DFT results

In the lab, SrBr2 (P4/n) shows a formation enthalpy of -716 kJ/mol (298 K). At the DFT (r2SCAN) level, tetragonal SrBr2 (space group P4/n) shows an E_form of -2.42 eV per atom.